r²SCAN gives Y2MgSeS3 [Cmcm] a volume of 28.8 Å³/atom.
r²SCAN gives MnSe2 (manganese selenide) [Pnnm] an energy of formation of -0.60 eV/atom. Measurements on MnSe2 (Pa-3) find a formation enthalpy of -180.5 kJ/mol, or -0.62359 eV/atom (298 K).